First-principles data

Compound	Symmetry	Case	Theory	Remark	Principal ¹¹B hyperfine value (smallest in size) [MHz]	Principal ¹¹B hyperfine value (middle in size) [MHz]	Principal ¹¹B hyperfine value (largest in size) [MHz]	Core-polarization part of the isotropic ¹¹B hyperfine coupling [MHz]
BN (boron nitride)	F-43m, cubic	Mg–vacancy defect pair (Mg_B–Va_B), charge -1, spin 1/2, about C1 symmetry, nucleus: B with 4 N at 1.53 to 1.58 Å, 1.53 Å from the atom with the most spin	DFT-HSE06	the ground state is unsure; in a test radical the isotropic part was over 25% off the all-electron value	-11.1	-19.7	-20.5	1.44